* Sc₂Rh₄GeSi [Amm2]: r²SCAN K0 174 GPa
* Y3Mg3CuZnGa [P-6]: r²SCAN Y-site Vzz -4.62 ×10²¹ V/m², ηQ(Y) 0.91, Mg-site Vzz 0.10 ×10²¹ V/m², ηQ(Mg) 0.33, unsigned quadrupole coupling constant (QCC) of Mg 0.457 MHz, highest nuclear quadrupole resonance frequency of magnesium 0.134 MHz
* Ca₅LaMg₆ [Immm]: r²SCAN R at λ = 450 nm 52 %, R at λ = 550 nm 62 %, R at λ = 633 nm 58 %, R at λ = 650 nm 58 %
* RuSbAs [P21/c]: r²SCAN average Bader charge of Ru -0.19 e, average Bader charge of Sb 0.40 e, average Bader charge of As -0.21 e